- tetragonal Hf2 O9 Sr3 Zr1 in P4/mmm, no. 123, (001) in-plane biaxial strain of -1.5%: HSE06@PBE computed band-gap energy 5.40 eV
- tetragonal Pt2 Ru3 in I4/mmm, no. 139, under biaxial strain of +1.6% in the (001) plane, other dimensions fixed: PBE mean NN distance 2.727 angstrom, shortest Pt–neighbor distance in the first coordination shell 2.763 angstrom, d_max from Pt to its first coordination shell 2.910 angstrom